Simulation summary

With r2SCAN+rVV10, we obtain for SO2 on NH-terminated TiN(111), with 1 ML NH in the next-layer N sites (coverage 1.08 per nm², intact) (remark: an idealized termination) a net charge of the adsorbed species by Bader partitioning of -0.44 e and a ΔΦ_ads of 1.33 eV.

Calculations on InMe3 adsorbed on α-cristobalite SiO2(101) with 4.9 Si-CH3 per nm² (coverage 0.61 per nm², intact) with r2SCAN+rVV10 yield a net charge of the adsorbed species by Bader partitioning of 0.02 e and an E_vac(after adsorption) − E_vac(before adsorption) of 0.06 eV.